(CH3)3CNH2* → (CH3)3CNH* + H* on Mo(110) precovered with 10.7 F/nm², periodic surface cell of 1.12 square nanometres by RPBE//rev-vdW-DF2 (remark: the layer has a lower arrangement that the search missed; the layer rearranges into a higher form than its reference, and a lower one may exist; any barrier to entering the layer is left out) → energy of the transition state relative to the gas-phase reactant 0.77 eV
reconstructed amorphous SiO2 with OH, plus 1.4 HCl per nm², recoil ejection of H2O from the surface, non-covalently held H2O, kicked as one body along the outward normal with 1.096 eV, O depth 2.30 Å from the topmost atom, 1.45 nm² cell, 0 K, one trajectory by r²SCAN molecular dynamics (remark: may be off, as the trajectory didn't conserve energy well; a learned potential made the glass) → force pulling the H2O back (at 128.91 fs) 0.12 eV/Å, force pulling the H2O back (at 155.91 fs) 0.08 eV/Å
ZnO, substitutional Rh on the Zn site, charge 0, spin 3/2, about C3v symmetry, nucleus: O with 4 Zn at 1.96 to 1.98 Å, 5.01 Å from the atom with the most spin, mean of 6 alike by r²SCAN on HSE06 geometries (remark: in a test radical the isotropic part was over 25% off the all-electron value) → isotropic ¹⁷O hyperfine coupling a -1.36 MHz, axial ¹⁷O hyperfine coupling b (A∥ = a + 2b) -0.25 MHz
decomposition of surface-bound (CH3)2NNH2 to surface-bound CH3N(CH2)NH2 and H on Ru(0001) with 2.0 coadsorbed CH2CHCHCH2 per nm², periodic surface cell of 1.02 square nanometres by harmonic transition-state theory on optB88-vdW//rev-vdW-DF2 (remark: the same calculation in rev-vdW-DF2 missed its lab check on clean surfaces' barriers; may be too fast, as any rise to the separated fragments isn't counted) → log10 of the forward rate constant in s⁻¹ (200 °C) 6.6, log10 of the forward rate constant in s⁻¹ (300 °C) 7.6, log10 of the forward rate constant in s⁻¹ (400 °C) 8.4
InP, P on the In site neighboring an In vacancy, charge 0, spin 1/2, about Cs symmetry, nucleus: P with 4 In at 2.56 to 2.57 Å, 4.06 Å from the atom with the most spin by r²SCAN on HSE06 geometries (remark: a lower, rearranged state exists; the isotropic part lacks core polarization) → isotropic ³¹P hyperfine coupling a 35.2 MHz, axial ³¹P hyperfine coupling b (A∥ = a + 2b) 14.9 MHz
the gas-phase oxidative addition RhCl3 + H2S → RhH(SH)Cl3 by transition-state theory with Eckart tunneling on ωB97M-V//ωB97X-D3(BJ) (remark: this method missed its lab check on rates; a ground state's spin is unsure; needs a change of spin, so may be far slower; another path, which needs no crossing of spins, may set the rate; may be far slower at low pressure) → log10 of the reaction probability per collision (100 °C, triplet path, high-pressure limit) -8.6, log10 of the reaction probability per collision (200 °C, triplet path, high-pressure limit) -7.6, log10 of the reaction probability per collision (300 °C, triplet path, high-pressure limit) -6.9, log10 of the reaction probability per collision (400 °C, triplet path, high-pressure limit) -6.3
AlN(0001), with OH on three in four of the top Al atoms and H2O on the rest, Cl atom (bonded to Si; accepting an H bond from O; one of 2 alike) of intact adsorbed SiCl4, coverage 1.00 per nm² by PBEsol ΔSCF on r²SCAN+rVV10 geometries (remark: its lab check passed, but had no case like this; the slab has an unscreened polarization field; the surface is metastable, as it has a lower form; partly dissociated, with a bond stretched by over 18%; the slab's own field lowers the top's lines by roughly 0.55 eV against the substrate's; a bond of the surface opens) → core-level Cl 2p3/2 binding energy (from the vacuum level of the adsorbate-free surface, calibrated to one measured line) 204.20 eV
Ge-H bond cleavage in GeH2(SiH3)-H (SiGe cluster model) by aqueous NH2O⁻, extra explicit waters: 3, etchant: 1 M, mechanism: associative by DLPNO-CCSD(T)/CBS//B3LYP-D4 plus ωB97M-V/SMD solvation (remark: this method missed its lab check) → Gibbs energy of the reactant complex relative to the separated reactants (25 °C) 32.1 kJ/mol, Gibbs energy of the intermediate relative to the separated reactants (adduct, 25 °C) 91.7 kJ/mol, Gibbs energy of the second transition state relative to the separated reactants (Ge-H breaks and H transfer, 25 °C) 137.0 kJ/mol, Gibbs energy of the product complex relative to the separated reactants (25 °C) 32.2 kJ/mol
(2×1) phase of Cl-covered Ge(001), reaction SiH2Cl2(g) + Cl* → H* + SiHCl3(g) (exchange with a surface group; the two bonds swap partners) at a surface Ge atom, 2.56 nm² simulation cell by transition-state theory on rev-vdW-DF2//r²SCAN+rVV10 (remark: not checked against measurements) → log10 of the rate of crossing the barrier in s⁻¹ (from the gas at 1 Torr, per free site, 300 °C) -8.3, log10 of the rate of crossing the barrier in s⁻¹ (from the gas at 1 Torr, per free site, 400 °C) -6.8, log10 of the rate of crossing the barrier in s⁻¹ (from the gas at 1 Torr, per free site, 500 °C) -5.7, log10 of the rate constant of crossing the barrier in s⁻¹ (from the adsorbed state, 300 °C) 1.4, log10 of the rate constant of crossing the barrier in s⁻¹ (from the adsorbed state, 400 °C) 3.0
CoSi [P213], free-standing 1.86 nm thick (110) film, 36 atomic layers, both faces Si-terminated and cut 0.58 Å above the next Co/Si layer by RPBE on rescaled r²SCAN geometries (remark: this method missed its lab check on elements' work functions) → work function 4.90 eV
interstitial H in amorphous Sn-Zn oxide (Sn:Zn = 1:2), 154-atom sample no. 1, Fermi level at the conduction band minimum, against ½H2 by HSE06 (relaxed in HSE06) (remark: a learned potential made the glass; not checked against measurements) → formation energy at the most stable site (charge +1) -1.15 eV, formation energy at the most stable site (charge -1, counting only the hydride at -1) 0.33 eV
amorphous-phase La2Si2O7, one Ar atom by PBE0-D3(BJ) on r²SCAN+rVV10 geometries (remark: not checked against measurements; a learned potential made the glass; in some cells one of the path's saddles is unconfirmed, so the barrier may be too low, or what the saddle joins is unconfirmed, or the top is approximate, as no saddle converged) → barrier to permeation (highest point of the easiest path through the glass, relative to the free gas, median over 5 cells) 2.86 eV, barrier to diffusion (highest point of the easiest path through the glass, relative to the lowest site, median over 5 cells) 2.32 eV
gaseous SiMe2I, name: iododimethylsilicon by binary-encounter-Bethe (BEB) theory on G0W0 levels//ωB97X-D3(BJ) (remark: this method missed its lab check) → peak total electron-impact ionization cross section 15.8 Å²
HfZrO4 [Pc], Sc on Hf's site next to a vacancy of O, polar orthorhombic phase, Hf and Zr in alternate (001) planes, charge 0, spin 1/2, on the O site with 2 Hf and 1 Zr at a mean 2.11 Å, about C1 symmetry by DD-PBE0 on HSE06 geometries → net spin on all the Hf atoms 0.17 electrons, net spin on all the O atoms 0.35 electrons, net spin on all the Sc atoms 0.20 electrons, net spin on all the Zr atoms 0.28 electrons
gaseous NbH5, name: niobium pentahydride by binary-encounter-Bethe (BEB) theory on G0W0 levels//ωB97X-D3(BJ) (remark: not checked against measurements) → peak total electron-impact ionization cross section 7.97 Å², electron energy at the peak of the ionization cross section 62 eV
monoclinic HfO2(001) on amorphous SiO2, O vacancy (charge +2; 2.5 Å into the monoclinic HfO2 from the interface; nearest its centre are O at 1.8 Å, O at 2.2 Å and Hf at 2.3 Å) in a stack by PBEsol on HSE06 geometries (remark: atoms' shifts narrowly missed their lab check; one small model of the interface) → initial-state O 1s binding-energy shift caused by the defect (mean over 2 atoms 3.7 Å from the defect's centre) 0.51 eV, initial-state O 1s binding-energy shift caused by the defect (one atom 3.8 Å from the defect's centre) 0.56 eV, initial-state Hf 4f binding-energy shift caused by the defect (one atom 3.8 Å from the defect's centre) 0.44 eV
amorphous oxide of In and Ga in the atomic ratio 3:1, In atom (bonded to 5 O at 2.02 to 2.28 Å), non-defective cell, melt-quench realization 8 by LAK on r²SCAN geometries (remark: such values missed their lab check, which had only other elements; a learned potential made the glass) → quadrupole coupling C_Q of ¹¹⁵In -252 MHz
amorphous oxide of In and Zn in the atomic ratio 1:5, Zn atom (bonded to 4 O; to 3 O without the defect; 2.88 Å from the defect) at an O vacancy holding one H (charge -1; as H on metal; the missing O was bonded to 1 In and 3 Zn; nearest metals Zn at 1.7 Å, Zn at 1.9 Å, In at 2.1 Å, Zn at 2.6 Å and Zn at 2.9 Å) by DFT (r2SCAN) (remark: not checked against measurements; a learned potential made the glass; it may ionize in a larger cell; metals trap two of the electrons, and in HSE06 such forms are almost never as stable as charge +1; without the cell's charged background, about 0.2 eV higher per unit of positive charge; with the core hole its sign may differ) → initial-state Zn 1s binding-energy shift (relative to its element's mean in the defect-free film) -0.05 eV, initial-state Zn 1s binding-energy shift (relative to the same atom without the defect) -0.69 eV
reaction Rh(C2H4)2(acac)* → Rh(CH3C(O)CHC(CH2)O)(C2H4)2* + H* on Rh(111) precovered with 11.4 Al per nm², 1.57 nm² cell, acac: acetylacetonate by harmonic transition-state theory on optB88-vdW//rev-vdW-DF2 (remark: the same calculation in rev-vdW-DF2 missed its lab check on clean surfaces' barriers; the surface itself rearranges; it may split as it lands; the layer has a lower arrangement that the search missed; the barrier may be far too high, as the path may not begin at the reactant's lowest pose; the search may have missed a lower arrangement of the layer; may be too fast, as any rise to the separated fragments isn't counted) → log10 of the forward rate constant in s⁻¹ (200 °C) -6.3, log10 of the forward rate constant in s⁻¹ (300 °C) -2.7, log10 of the forward rate constant in s⁻¹ (400 °C) -0.2
2-atom Re nucleus on a substrate-free MoS2 monolayer with one S vacancy for every 16 top S sites, lowest-energy 3D or upright configuration by r²SCAN+rVV10 → shortest Re-Re distance within the cluster 2.15 Å, shortest distance to a surface S atom 2.37 Å, net Bader charge on the cluster 0.69 e, net Hirshfeld spin moment on the cluster 1.5 μB, adhesion energy against the free cluster frozen in this shape (positive if bound) 3.30 eV
polar o-ZrO2 with 6.25% of the cations replaced by Ga and 1.56% of the O sites left vacant as compensation, +1% biaxial strain relative to the polar phase's (001) plane, lowest-energy orientation for this phase, one Zr30Ga2O63 SQS cell by r²SCAN+rVV10 (remark: not checked against measurements) → shortest edge of the pseudocubic cell 5.026 Å, middle edge of the pseudocubic cell 5.101 Å, longest edge of the pseudocubic cell 5.314 Å
the aqueous cleavage of the Ge-O bond of Ge(GeH3)2(OH)-OGeH3 (a cluster model of germanium's native oxide) by HF with H3O⁺, 3 further explicit waters, etchant at 1 mol/L, its parts already together, direct path with no adduct by ωB97M-V/C-PCM//B3LYP-D4 (remark: this method missed its lab check) → Gibbs energy of the reactant complex relative to the separated reactants (25 °C) 21.7 kJ/mol, Gibbs energy of the transition state relative to the separated reactants (Ge-F forms, Ge-O breaks and 3 H transfers, 25 °C) 21.8 kJ/mol, Gibbs energy of the product complex relative to the separated reactants (25 °C) 1.9 kJ/mol
amorphous oxide of In and Zn in the atomic ratio 1:2, O atom (bonded to 2 In and 2 Zn at 1.98 to 2.24 Å), non-defective cell, melt-quench realization 6 by r²SCAN with semicore states (remark: such values missed their lab check; a learned potential made the glass) → quadrupole coupling C_Q of ¹⁷O 2.39 MHz
4H-SiC, substitutional Ge on the Si site neighboring substitutional O on the C site, 4H polytype, charge +1, spin 1/2, on the hexagonal site of C and the quasi-cubic site of Si, about Cs symmetry, nucleus: O with 3 Si at 1.83 to 1.85 Å, part of the defect, 2.56 Å from the atom with the most spin by hybrid DFT (HSE06) → isotropic ¹⁷O hyperfine coupling a -190 MHz, axial ¹⁷O hyperfine coupling b (A∥ = a + 2b) -12.0 MHz, quadrupole coupling eQVzz/h of ¹⁷O 6.38 MHz, field-gradient asymmetry η 0.06, net spin on the atom (in its Voronoi cell) 0.121 electrons, net s spin on the atom (in its PAW sphere) 0.020 electrons